Relaxed structures from a DFT study of a Si dangling bond (backed by three N) near the interface of Si3N4 on the polar faces of Al0.25Ga0.75N

They can include metastable forms and reference structures, such as a clean host or a free molecule. Learned potentials proposed many of the starting structures, and made any amorphous part.

A reaction's end (Al20FGa55H22N146Si50), relaxed in r2SCAN:
294
Lattice="11.4786 0 0 -0.4415 11.4701 0 -0.3003 -0.2072 23.7841" pbc="T T T"
N 10.19 1.204 0.456
N 0.041 6.628 0.543
N 9.164 4.415 0.678
N 6.98 1.978 0.782
N 3.82 2.699 0.838
N 0.738 3.518 0.832
N 6.082 5.011 0.78
N 2.118 8.892 0.842
N 10.556 9.674 0.815
N 4.305 11.066 0.771
N 1.63 0.41 0.94
N 8.307 7.358 0.935
N 3.087 5.79 0.965
N 5.219 8.039 0.955
N 7.463 10.409 0.98
Ga 8.736 2.493 1.232
Al 0.397 1.673 1.344
Ga 10.145 7.855 1.339
Al 9.243 10.962 1.294
Ga 6.536 0.266 1.411
Ga 3.354 0.876 1.437
Ga 5.672 3.165 1.42
Ga 10.946 4.871 1.398
Ga 1.786 7.043 1.381
Al 0.829 10.181 1.404
Ga 2.566 4.082 1.461
Ga 7.828 5.559 1.464
Al 4.747 6.261 1.459
Ga 6.977 8.624 1.54
Ga 3.887 9.33 1.51
N 8.784 2.511 3.244
N 9.219 10.934 3.218
N 0.351 1.749 3.262
N 10.958 4.841 3.31
N 10.098 7.837 3.296
N 0.853 10.071 3.318
N 6.523 0.199 3.362
N 3.485 0.945 3.382
N 5.653 3.312 3.365
N 2.567 4.045 3.408
N 7.816 5.539 3.379
N 4.818 6.318 3.38
N 1.729 7.109 3.377
N 6.945 8.607 3.448
N 3.887 9.318 3.432
Ga 1.676 0.439 3.915
Ga 10.091 1.236 3.933
Ga 6.995 2.004 3.93
Al 3.034 5.821 3.924
Ga 10.539 9.648 3.925
Ga 3.892 2.744 3.992
Ga 0.795 3.51 3.965
Ga 9.197 4.279 3.953
Al 6.078 5.049 3.982
Ga -0.038 6.604 3.994
Ga 8.327 7.338 3.979
Al 5.21 8.072 4.012
Al 2.128 8.853 4
Ga 7.451 10.429 3.963
Ga 4.341 11.139 4.035
N 1.688 0.456 5.888
N 10.092 1.223 5.887
N 6.984 1.952 5.899
N 3.89 2.744 5.932
N 0.769 3.539 5.919
N 9.248 4.295 5.901
N 6.101 5.036 5.864
N 2.992 5.838 5.85
N -0.036 6.553 5.943
N 8.331 7.355 5.913
N 5.187 8.124 5.892
N 2.157 8.848 5.9
N 10.53 9.648 5.877
N 7.418 10.451 5.916
N 4.366 11.126 5.985
Al 6.544 0.208 6.531
Ga 8.758 2.494 6.511
Ga 5.665 3.252 6.535
Ga 2.563 4.046 6.523
Al 10.978 4.797 6.523
Ga 7.869 5.552 6.497
Ga 4.768 6.315 6.518
Al 1.716 7.091 6.492
Ga 10.109 7.87 6.53
Ga 6.972 8.639 6.502
Al 3.889 9.361 6.522
Ga 0.825 10.142 6.548
Ga 9.206 10.912 6.539
Ga 3.447 0.958 6.563
Ga 0.379 1.732 6.556
N 6.534 0.212 8.433
N 10.989 4.787 8.417
N 7.824 5.55 8.432
N 1.724 7.093 8.38
N 6.942 8.623 8.446
N 3.919 9.326 8.411
N 3.418 0.997 8.525
N 0.414 1.696 8.527
N 8.755 2.499 8.452
N 5.628 3.28 8.491
N 2.608 4.002 8.483
N 4.825 6.312 8.475
N 10.104 7.908 8.471
N 0.843 10.189 8.521
N 9.209 10.912 8.49
Ga 9.197 4.309 9.028
Al 6.104 5.029 9.049
Ga -0.041 6.6 9.025
Ga 8.312 7.357 9.012
Al 5.219 8.088 9.027
Ga 10.085 1.232 9.109
Ga 6.979 1.995 9.091
Al 3.895 2.753 9.102
Ga 0.839 3.513 9.132
Ga 3.018 5.811 9.089
Ga 2.151 8.854 9.11
Ga 7.426 10.405 9.082
Ga 4.306 11.131 9.064
Al 1.715 0.451 9.169
Ga 10.556 9.691 9.188
N 9.193 4.312 10.95
N 6.127 5 10.942
N -0.018 6.641 10.947
N 8.342 7.38 10.92
N 5.209 8.086 10.913
N 3.901 2.762 11
N 2.964 5.84 11.035
N 7.429 10.41 11.043
N 4.261 11.048 11.004
N 1.685 0.453 11.094
N 10.067 1.295 11.052
N 7.038 1.98 11.061
N 0.816 3.494 11.131
N 2.178 8.805 11.077
N 10.556 9.754 11.206
Ga 10.965 4.866 11.525
Ga 6.463 0.167 11.586
Al 8.785 2.579 11.577
Ga 5.668 3.229 11.628
Ga 7.859 5.62 11.58
Ga 4.782 6.272 11.553
Ga 10.097 7.9 11.598
Ga 6.982 8.596 11.559
Al 3.927 9.267 11.604
Ga 3.474 0.967 11.71
Al 0.35 1.706 11.654
Al 1.669 7.069 11.673
Ga 2.603 4.056 11.78
Ga 9.129 11.025 11.755
Ga 0.942 10.115 11.865
H 0.224 1.513 13.231
H 3.723 1.125 13.287
N 6.093 0.013 13.416
N 8.94 2.949 13.382
N 5.007 6.114 13.45
N 6.979 8.285 13.447
N 10.792 5.203 13.45
N 8.073 5.773 13.495
N 1.395 7.152 13.544
N 9.992 7.82 13.49
N 4.058 8.695 13.553
N 5.576 3.146 13.722
N 2.953 4.278 13.651
N 9.022 0 13.798
N 1.575 9.832 13.808
H 6.549 3.396 13.935
H -0.017 4.537 13.87
Si 9.146 4.569 13.933
H 4.26 9.63 13.947
Si 8.395 7.418 14.002
Si 5.489 7.622 14.04
Si -0.213 6.844 14.111
Si 4.556 4.66 14.207
H 0.441 2.657 14.291
Si 2.383 8.345 14.312
Si 5.605 1.349 14.442
H 9.321 10.976 14.35
Si 6.957 11.188 14.478
Si 8.839 1.726 14.561
N 0.551 3.393 15.002
N 7.26 1.39 15.139
Si 2.174 3.901 15.114
Si 0.898 10.61 15.099
N 1.529 0.812 15.36
N 10.672 10.658 15.521
N 9.2 4.326 15.602
N 3.373 2.743 15.701
N 8.467 7.862 15.707
N 4.659 0.471 15.764
N 10.095 1.843 15.762
N 5.689 7.659 15.752
N 6.587 10.182 15.78
N 4.712 4.842 15.939
N -0.381 6.797 15.863
Si 10.614 3.464 16.026
N 2.806 8.049 16.002
Si -0.096 0.819 16.122
Si 3.024 1.182 16.133
H 9.039 5.12 16.207
N 1.954 5.257 16.236
Si 7.037 8.595 16.285
Si 9.809 7.594 16.743
Si 4.371 7.933 16.745
N 1.286 10.032 16.742
Si 4.541 3.352 16.832
Si 5.268 10.871 16.771
H 6.431 2.079 16.921
Si 3.444 5.399 17.048
Si 0.507 5.757 16.994
Si -0.365 10.212 17.142
Si 2.508 9.171 17.444
N 4.244 9.582 17.377
N 11.074 4.217 17.466
N 5.704 2.38 17.576
H 6.808 6.081 17.741
N -0.14 0.332 17.849
N 2.589 1.356 17.779
N 10.303 8.928 17.784
N 9.404 6.44 17.935
N 4.054 6.705 17.948
N 6.854 0.134 18.019
N 3.492 4.008 18.047
N 7.095 8.781 17.996
H 2.032 0.619 18.184
N 0.622 6.749 18.429
H 8.734 2.157 18.505
Si 7.943 6.026 18.677
Si 7.381 10.376 18.714
Si 2.674 2.734 18.783
Si 10.062 3.9 18.908
Si 5.919 1.29 19.003
N 9.638 2.222 18.966
N 8.359 4.459 19.225
Si 10.587 6.512 19.206
N 2.107 8.854 19.182
Si 10.362 0.702 19.261
N 8.985 10.688 19.337
Si 10.121 9.312 19.491
Si 6.513 8.15 19.559
Si 4.279 6.29 19.673
N 4.987 -0.056 19.801
N 1.31 3.034 19.824
Si 1.612 7.274 19.79
N 10.94 4.985 19.931
N 3.823 2.291 19.958
N 5.42 4.897 20.005
N 2.57 5.866 20.126
N 7.525 6.914 20.126
N 9.946 7.774 20.145
N 4.905 7.944 20.096
N 6.416 2.488 20.231
N 6.653 9.777 20.16
Si 7.088 4.078 20.292
N 2.143 0.321 20.357
N -0.021 9.902 20.449
Si 1.725 10.065 20.43
Si 1.137 4.662 20.467
Si 3.776 0.735 20.644
Si 4.897 3.356 20.599
Si 4.804 9.752 20.646
Si 1.127 1.599 20.9
N 10.983 0.959 20.985
H -0.383 10.705 20.976
Si 8.751 7.454 21.312
N 0.72 7.379 21.423
H 0.178 8.244 21.379
N 3.157 9.87 21.517
Si 7.315 10.182 21.731
N 8.351 0.376 21.961
N 7.299 4.39 22.051
N 8.402 8.926 22.092
H 7.534 0.93 22.236
N 0.778 4.837 22.182
N 9.544 6.07 22.222
N 5.564 10.188 22.242
N 4.046 0.914 22.33
N 4.514 3.557 22.266
Si 9.801 1.296 22.352
N 1.651 2.292 22.396
N 10.089 3.071 22.369
F 5.009 6.043 22.444
H 6.147 7.411 22.405
Si -0.153 6.254 22.503
H 6.629 7.921 22.626
Si 8.937 4.447 22.691
Si 5.713 4.648 22.838
Si 4.062 10.814 22.803
Si 3.399 2.373 22.903
Si 0.361 3.361 22.892
H 1.9 8.661 23.605
H 10.174 9.435 23.574
H 7.973 7.225 23.705
H 4.937 7.871 23.72
H 6.956 10.093 23.778

A reaction's end (Al20FGa55H22N146Si50), relaxed in HSE06:
294
Lattice="11.4786 0 0 -0.4415 11.4701 0 -0.3003 -0.2072 23.7841" pbc="T T T"
H 7.307 10.311 0.017
N 10.203 1.205 0.471
N 0.047 6.634 0.529
N 9.18 4.409 0.673
N 6.995 1.98 0.8
N 3.835 2.721 0.826
N 0.76 3.531 0.829
N 6.093 5.027 0.766
N 10.568 9.685 0.824
N 4.308 11.074 0.767
N 3.106 5.82 0.927
N 8.313 7.374 0.918
N 5.257 8.04 0.945
N 2.127 8.899 0.856
N 1.641 0.42 0.956
N 7.478 10.423 1.005
Ga 8.748 2.498 1.238
Al 0.41 1.683 1.349
Ga 10.144 7.861 1.328
Al 9.257 10.973 1.315
Ga 6.541 0.272 1.415
Ga 3.369 0.894 1.427
Ga 5.693 3.192 1.393
Ga 2.581 4.09 1.449
Ga 10.954 4.876 1.387
Ga 7.842 5.575 1.438
Ga 1.771 7.067 1.405
Al 0.844 10.193 1.418
Al 4.789 6.271 1.483
Ga 6.997 8.634 1.543
Ga 3.908 9.328 1.497
N 8.796 2.517 3.249
N 9.232 10.939 3.234
N 0.363 1.761 3.267
N 10.967 4.849 3.302
N 10.108 7.842 3.291
N 0.865 10.076 3.327
N 6.53 0.204 3.366
N 3.497 0.959 3.377
N 5.665 3.322 3.353
N 2.582 4.069 3.391
N 7.828 5.548 3.364
N 4.819 6.322 3.386
N 1.741 7.106 3.379
N 3.9 9.323 3.425
N 6.954 8.613 3.454
Ga 1.691 0.449 3.91
Ga 10.102 1.245 3.937
Ga 7.002 2.012 3.922
Ga 9.206 4.287 3.947
Ga 10.55 9.649 3.929
Ga 3.907 2.758 3.983
Ga 0.807 3.525 3.958
Al 6.094 5.051 3.978
Al 3.043 5.828 3.952
Ga -0.035 6.606 3.995
Ga 8.335 7.343 3.977
Al 5.219 8.082 4.015
Al 2.144 8.858 4
Ga 7.457 10.436 3.967
Ga 4.348 11.147 4.032
N 1.697 0.461 5.885
N 10.1 1.228 5.89
N 6.99 1.958 5.896
N 3.895 2.752 5.924
N 0.779 3.545 5.913
N 9.255 4.3 5.897
N 6.11 5.042 5.86
N 3 5.842 5.862
N -0.029 6.559 5.941
N 8.338 7.359 5.912
N 5.195 8.127 5.893
N 2.165 8.851 5.899
N 10.538 9.651 5.88
N 7.425 10.456 5.919
N 4.371 11.13 5.983
Al 6.55 0.213 6.529
Ga 8.764 2.498 6.509
Ga 5.67 3.257 6.531
Ga 2.57 4.047 6.527
Al 10.986 4.8 6.521
Ga 7.878 5.557 6.497
Ga 4.779 6.32 6.52
Al 1.722 7.095 6.497
Ga 10.115 7.875 6.533
Ga 6.979 8.645 6.503
Al 3.897 9.365 6.522
Ga 0.833 10.148 6.546
Ga 9.213 10.917 6.541
Ga 3.455 0.965 6.56
Ga 0.388 1.738 6.552
N 6.538 0.215 8.433
N 10.993 4.788 8.416
N 7.829 5.551 8.431
N 1.727 7.094 8.383
N 6.947 8.625 8.446
N 3.923 9.328 8.411
N 3.424 1 8.521
N 0.418 1.7 8.522
N 8.758 2.5 8.45
N 5.632 3.282 8.488
N 2.612 4.006 8.483
N 4.828 6.314 8.476
N 10.107 7.91 8.473
N 0.847 10.19 8.517
N 9.213 10.913 8.491
Ga 9.2 4.308 9.026
Ga -0.039 6.601 9.025
Ga 8.314 7.358 9.014
Al 5.224 8.089 9.028
Ga 10.089 1.234 9.105
Ga 6.982 1.998 9.089
Al 3.899 2.756 9.103
Ga 0.844 3.514 9.131
Al 6.108 5.031 9.051
Ga 3.022 5.814 9.091
Ga 2.155 8.857 9.109
Ga 7.428 10.408 9.083
Ga 4.312 11.133 9.062
Al 1.718 0.453 9.164
Ga 10.56 9.693 9.189
N 9.195 4.311 10.948
N 6.127 4.998 10.943
N -0.019 6.639 10.947
N 8.341 7.379 10.921
N 5.21 8.083 10.915
N 10.068 1.294 11.048
N 3.902 2.763 11.001
N 2.963 5.84 11.037
N 7.43 10.409 11.045
N 4.265 11.045 11.001
N 1.686 0.45 11.085
N 7.037 1.979 11.059
N 0.819 3.495 11.125
N 2.177 8.805 11.075
N 10.556 9.753 11.207
Ga 10.967 4.863 11.525
Ga 6.464 0.166 11.59
Al 0.353 1.706 11.644
Al 8.786 2.577 11.574
Ga 5.669 3.227 11.629
Ga 7.86 5.617 11.579
Ga 4.782 6.269 11.557
Ga 10.096 7.898 11.6
Ga 6.981 8.593 11.562
Al 3.925 9.263 11.6
Ga 3.474 0.964 11.703
Al 1.667 7.071 11.675
Ga 2.603 4.056 11.783
Ga 9.13 11.026 11.753
Ga 0.941 10.116 11.865
H 0.236 1.504 13.222
H 3.701 1.116 13.284
N 6.095 0.025 13.422
N 8.941 2.944 13.379
N 10.793 5.197 13.45
N 6.972 8.272 13.447
N 8.074 5.764 13.492
N 5.007 6.1 13.453
N 1.383 7.156 13.545
N 9.982 7.81 13.49
N 4.051 8.685 13.551
N 5.569 3.138 13.731
N 2.945 4.28 13.658
N 9.019 0.003 13.803
N 1.569 9.832 13.81
H 6.539 3.393 13.946
H -0.021 4.534 13.875
Si 9.15 4.563 13.926
H 4.257 9.617 13.944
Si 8.387 7.407 14.003
Si 5.481 7.611 14.04
Si -0.224 6.839 14.111
Si 4.545 4.652 14.216
H 0.451 2.651 14.304
Si 2.376 8.345 14.312
H 9.317 10.983 14.357
Si 5.611 1.354 14.454
Si 6.954 11.194 14.486
Si 8.842 1.726 14.564
N 0.553 3.391 15.007
N 7.263 1.39 15.148
Si 2.172 3.908 15.126
Si 0.896 10.606 15.106
N 1.528 0.807 15.378
N 10.672 10.657 15.524
N 9.2 4.315 15.592
N 3.368 2.745 15.703
N 5.681 7.656 15.749
N 8.454 7.854 15.707
N 4.66 0.477 15.765
N 10.101 1.84 15.761
N 6.582 10.18 15.781
N 4.694 4.839 15.947
N -0.398 6.787 15.86
Si 10.615 3.461 16.021
N 2.801 8.047 16.002
Si -0.095 0.812 16.132
Si 3.025 1.185 16.142
H 9.035 5.104 16.201
N 1.939 5.254 16.257
Si 7.027 8.591 16.285
Si 9.795 7.582 16.743
Si 4.366 7.931 16.745
N 1.276 10.021 16.742
Si 4.53 3.347 16.839
Si 5.264 10.868 16.772
H 6.411 2.057 16.92
Si 0.48 5.755 17.002
Si 3.433 5.396 17.062
Si -0.373 10.201 17.143
Si 2.502 9.163 17.44
N 4.235 9.58 17.369
N 11.059 4.218 17.462
N 5.687 2.363 17.573
H 6.795 6.054 17.695
N 2.596 1.359 17.788
N 10.284 8.921 17.778
N -0.148 0.317 17.854
N 9.387 6.433 17.937
N 6.841 0.124 18.024
N 4.049 6.707 17.951
N 7.076 8.773 18
N 3.496 4.003 18.058
H 2.038 0.622 18.191
N 0.579 6.762 18.425
H 8.742 2.145 18.517
Si 7.917 5.995 18.647
Si 7.362 10.364 18.724
Si 2.67 2.734 18.798
Si 10.055 3.896 18.899
Si 5.903 1.282 19.002
N 9.646 2.214 18.973
N 8.347 4.432 19.192
Si 10.553 6.521 19.223
N 2.102 8.847 19.175
Si 10.361 0.69 19.269
N 8.97 10.681 19.347
Si 10.096 9.304 19.477
Si 6.492 8.129 19.561
Si 4.257 6.289 19.678
N 4.979 -0.052 19.801
N 1.287 3.034 19.814
Si 1.586 7.267 19.77
N 10.921 4.985 19.926
N 3.793 2.305 20.001
N 5.415 4.914 20.031
N 2.532 5.846 20.068
N 7.484 6.861 20.099
N 4.885 7.939 20.107
N 6.384 2.489 20.216
N 9.871 7.784 20.157
N 6.637 9.758 20.164
Si 7.102 4.052 20.289
N 2.131 0.324 20.352
Si 1.12 4.667 20.449
N -0.034 9.893 20.424
Si 1.712 10.067 20.413
Si 4.886 3.376 20.611
Si 4.779 9.745 20.645
Si 3.766 0.729 20.655
Si 1.126 1.607 20.897
H -0.391 10.704 20.942
N 10.987 0.939 20.993
Si 8.678 7.379 21.314
H 0.113 8.218 21.309
N 0.66 7.361 21.362
N 3.14 9.918 21.498
Si 7.257 10.094 21.762
N 8.376 0.279 22.019
N 7.365 4.292 22.028
N 0.777 4.837 22.173
N 9.54 6.034 22.211
N 8.191 8.744 22.177
N 5.53 10.157 22.247
H 7.571 0.828 22.335
N 4.069 0.945 22.333
N 4.516 3.656 22.273
Si 9.815 1.255 22.369
N 1.671 2.304 22.387
N 10.119 3.036 22.381
H 5.581 6.144 22.385
Si -0.172 6.245 22.475
F 3.292 6.871 22.639
Si 8.966 4.402 22.68
Si 5.792 4.75 22.786
Si 4.051 10.83 22.797
Si 3.427 2.418 22.885
Si 0.373 3.355 22.886
H 3.029 6.204 23.348
H 1.92 8.641 23.623
H 10.22 9.46 23.586
H 7.955 7.331 23.693
H 4.931 7.841 23.708

A reaction's end (Al20FGa55H22N146Si50), relaxed in HSE06:
294
Lattice="11.4786 0 0 -0.4415 11.4701 0 -0.3003 -0.2072 23.7841" pbc="T T T"
N 10.192 1.204 0.456
N 0.04 6.628 0.537
N 9.165 4.415 0.676
N 6.983 1.977 0.803
N 3.822 2.699 0.835
N 0.741 3.518 0.83
N 6.084 5.008 0.78
N 10.557 9.674 0.825
N 4.307 11.062 0.765
N 8.308 7.358 0.938
N 2.117 8.893 0.851
N 1.631 0.408 0.955
N 3.087 5.791 0.989
N 5.222 8.037 0.966
N 7.467 10.406 0.984
Ga 8.739 2.493 1.235
Al 0.399 1.672 1.347
Ga 10.144 7.854 1.343
Al 9.245 10.963 1.304
Ga 6.539 0.261 1.413
Ga 3.359 0.875 1.436
Ga 5.673 3.166 1.422
Ga 10.948 4.87 1.394
Ga 1.783 7.045 1.384
Al 0.829 10.182 1.419
Ga 2.567 4.078 1.464
Ga 7.828 5.559 1.464
Al 4.75 6.259 1.467
Ga 6.979 8.623 1.548
Ga 3.887 9.329 1.513
N 8.787 2.511 3.247
N 9.22 10.933 3.226
N 0.352 1.75 3.266
N 10.958 4.841 3.307
N 10.098 7.835 3.3
N 0.854 10.069 3.329
N 6.524 0.196 3.364
N 3.49 0.945 3.382
N 5.654 3.311 3.368
N 2.567 4.041 3.41
N 7.818 5.537 3.379
N 4.821 6.316 3.386
N 1.726 7.108 3.379
N 3.889 9.318 3.435
N 6.947 8.606 3.455
Ga 1.68 0.44 3.913
Ga 10.092 1.235 3.935
Ga 6.996 2.002 3.928
Al 3.034 5.819 3.92
Ga 10.539 9.644 3.929
Ga 3.893 2.743 3.995
Ga 0.795 3.512 3.966
Ga 9.2 4.278 3.954
Al 6.081 5.046 3.986
Ga -0.038 6.601 3.997
Ga 8.326 7.335 3.984
Al 5.21 8.071 4.016
Al 2.131 8.849 4.004
Ga 7.45 10.428 3.968
Ga 4.343 11.138 4.039
N 2.994 5.835 5.849
N 1.69 0.455 5.888
N 10.093 1.221 5.889
N 6.985 1.95 5.899
N 3.89 2.742 5.934
N 0.769 3.537 5.92
N 9.248 4.293 5.902
N 6.103 5.034 5.867
N -0.037 6.552 5.945
N 8.331 7.353 5.917
N 5.189 8.122 5.895
N 2.158 8.847 5.903
N 10.53 9.646 5.881
N 7.419 10.449 5.92
N 4.366 11.125 5.988
Al 6.545 0.207 6.533
Ga 8.759 2.491 6.512
Ga 5.665 3.25 6.535
Ga 2.564 4.045 6.522
Al 10.979 4.795 6.525
Ga 7.87 5.551 6.5
Ga 4.768 6.313 6.516
Al 1.718 7.087 6.491
Ga 10.109 7.869 6.534
Ga 6.972 8.639 6.505
Al 3.891 9.358 6.523
Ga 0.826 10.142 6.547
Ga 9.207 10.911 6.542
Ga 3.448 0.957 6.565
Ga 0.381 1.731 6.555
N 6.535 0.211 8.436
N 10.989 4.784 8.419
N 7.825 5.548 8.434
N 1.724 7.089 8.38
N 6.943 8.621 8.448
N 3.92 9.324 8.412
N 3.42 0.994 8.525
N 0.414 1.695 8.525
N 8.755 2.496 8.453
N 5.629 3.277 8.491
N 2.608 4.002 8.482
N 4.824 6.31 8.475
N 10.103 7.906 8.474
N 0.843 10.186 8.519
N 9.209 10.91 8.493
Ga 9.197 4.305 9.028
Al 6.104 5.027 9.05
Ga -0.041 6.598 9.024
Ga 8.311 7.354 9.015
Al 5.22 8.084 9.027
Ga 10.085 1.23 9.107
Ga 6.979 1.994 9.091
Al 3.895 2.752 9.101
Ga 0.841 3.51 9.129
Ga 3.019 5.809 9.089
Ga 2.151 8.852 9.107
Ga 7.425 10.403 9.084
Ga 4.308 11.128 9.063
Al 1.714 0.448 9.166
Ga 10.557 9.689 9.189
N 6.126 4.996 10.943
N -0.02 6.637 10.947
N 8.341 7.377 10.922
N 5.21 8.081 10.914
N 10.066 1.292 11.05
N 3.901 2.761 11
N 9.194 4.31 10.95
N 2.963 5.838 11.035
N 7.429 10.407 11.047
N 4.263 11.043 11.003
N 1.684 0.448 11.088
N 7.037 1.978 11.06
N 0.818 3.493 11.125
N 2.176 8.802 11.073
N 10.555 9.751 11.207
Ga 10.967 4.861 11.524
Ga 6.463 0.165 11.589
Al 0.351 1.705 11.644
Al 8.785 2.576 11.575
Ga 5.667 3.225 11.625
Ga 7.859 5.616 11.579
Ga 4.781 6.268 11.555
Ga 10.096 7.896 11.599
Ga 6.981 8.591 11.562
Al 3.924 9.26 11.598
Ga 3.473 0.962 11.703
Al 1.667 7.068 11.672
Ga 2.603 4.054 11.778
Ga 9.129 11.024 11.752
Ga 0.941 10.113 11.862
H 0.232 1.509 13.223
H 3.706 1.119 13.284
N 6.097 0.028 13.422
N 8.942 2.947 13.38
N 6.976 8.274 13.448
N 10.796 5.198 13.45
N 8.076 5.766 13.493
N 5.009 6.102 13.451
N 1.388 7.155 13.544
N 9.987 7.81 13.49
N 4.054 8.686 13.55
N 5.572 3.139 13.728
N 2.95 4.279 13.653
N 9.022 0.007 13.803
N 1.572 9.831 13.808
H 6.543 3.395 13.939
H -0.018 4.534 13.874
Si 9.152 4.565 13.927
H 4.26 9.618 13.941
Si 8.392 7.408 14.002
Si 5.486 7.612 14.038
Si -0.218 6.84 14.109
Si 4.55 4.652 14.211
H 0.45 2.655 14.303
Si 2.38 8.346 14.309
H 9.319 10.986 14.356
Si 5.614 1.358 14.451
Si 6.957 11.199 14.483
Si 8.844 1.729 14.563
N 0.557 3.392 15.009
N 7.266 1.394 15.146
Si 2.177 3.908 15.119
Si 0.903 10.61 15.101
N 1.535 0.812 15.365
N 10.679 10.663 15.521
N 9.205 4.32 15.595
N 3.374 2.75 15.7
N 5.687 7.659 15.749
N 8.463 7.858 15.707
N 4.664 0.483 15.765
N 10.104 1.845 15.759
N 6.586 10.185 15.779
N 4.701 4.843 15.942
N -0.387 6.793 15.86
Si 10.617 3.465 16.024
N 2.806 8.051 16.001
Si -0.087 0.82 16.122
Si 3.029 1.188 16.134
H 9.039 5.111 16.201
N 1.948 5.258 16.243
Si 7.034 8.597 16.279
Si 9.807 7.592 16.741
Si 4.371 7.937 16.742
N 1.286 10.032 16.74
Si 4.535 3.354 16.836
Si 5.269 10.875 16.768
H 6.419 2.071 16.921
Si 0.496 5.757 16.994
Si 3.438 5.402 17.05
Si -0.365 10.213 17.14
Si 2.508 9.169 17.437
N 4.241 9.585 17.366
N 11.068 4.224 17.465
N 5.693 2.376 17.575
H 6.807 6.089 17.746
N -0.138 0.332 17.847
N 2.587 1.365 17.776
N 10.301 8.928 17.777
N 9.406 6.439 17.936
N 4.05 6.71 17.946
N 6.843 0.137 18.017
N 7.091 8.786 17.992
N 3.494 4.013 18.053
H 2.027 0.63 18.178
N 0.618 6.752 18.425
H 8.729 2.166 18.541
Si 7.946 6.031 18.679
Si 7.376 10.38 18.707
Si 2.679 2.735 18.787
Si 10.063 3.908 18.905
Si 5.905 1.295 19.001
N 9.649 2.23 18.965
N 8.361 4.464 19.228
Si 10.587 6.517 19.207
N 2.109 8.853 19.175
Si 10.367 0.705 19.26
N 8.983 10.694 19.328
Si 10.118 9.317 19.48
Si 6.513 8.153 19.553
Si 4.278 6.295 19.667
N 4.989 -0.055 19.799
N 1.319 3.041 19.828
Si 1.608 7.275 19.78
N 10.944 4.99 19.929
N 3.832 2.284 19.954
N 5.419 4.902 20.011
N 2.568 5.871 20.121
N 7.523 6.917 20.124
N 9.94 7.782 20.142
N 4.905 7.95 20.087
N 6.415 2.497 20.223
N 6.653 9.781 20.154
Si 7.086 4.088 20.291
N 2.142 0.325 20.351
N -0.019 9.907 20.431
Si 1.727 10.068 20.416
Si 1.139 4.67 20.465
Si 3.775 0.727 20.646
Si 4.9 3.356 20.598
Si 4.806 9.759 20.638
Si 1.131 1.605 20.897
N 10.988 0.961 20.985
H -0.378 10.709 20.957
Si 8.746 7.456 21.308
N 0.709 7.375 21.404
H 0.163 8.234 21.351
N 3.161 9.886 21.502
Si 7.317 10.181 21.724
N 8.361 0.37 21.964
N 7.301 4.387 22.049
N 8.393 8.922 22.091
H 7.543 0.931 22.214
N 0.777 4.838 22.18
N 9.541 6.07 22.217
N 5.566 10.193 22.231
N 4.043 0.914 22.33
N 4.518 3.554 22.265
Si 9.808 1.294 22.356
N 1.654 2.295 22.395
N 10.092 3.069 22.374
F 5.022 6.04 22.448
H 6.132 7.429 22.414
Si -0.16 6.251 22.493
H 6.625 7.938 22.617
Si 8.939 4.445 22.691
Si 5.717 4.644 22.836
Si 4.066 10.816 22.796
Si 3.4 2.374 22.9
Si 0.361 3.361 22.89
H 1.892 8.671 23.616
H 10.18 9.442 23.586
H 7.97 7.23 23.71
H 4.944 7.862 23.733
H 6.975 10.089 23.782
